HSE06 on r²SCAN geometries gives an O atom (bonded to 1 In, 1 Ga and 1 Zn; 2.95 Å from the defect) at an O vacancy holding two H (charge 0; as two H on metals; the missing O was bonded to 2 Ga and 1 Zn; nearest metals Ga at 1.9 Å, Zn at 2.1 Å, Ga at 2.2 Å, In at 3.4 Å and Ga at 3.7 Å) in InGaZnO₄ (amorphous, low density, 5.24 g/cm³) (remark: such values missed their lab check; a learned potential made the glass) a ¹⁷O quadrupole coupling constant (C_Q) of 5.75 MHz.

r2SCAN predicts that an O atom (bonded to 3 In; 3.34 Å from the defect) at an O vacancy (charge 0; the missing O was bonded to 4 In; nearest metals In at 1.7 Å, In at 1.9 Å, In at 2.1 Å, In at 2.6 Å and Zn at 3.2 Å) in amorphous InGaZnO_x (In/Ga/Zn molar ratio 5/1/3) (remark: such values missed their lab check; a learned potential made the glass; it may ionize in a larger cell) has a ¹⁷O quadrupole coupling constant (C_Q) of 3.99 MHz and an asymmetry parameter of the nuclear quadrupole interaction of 0.66.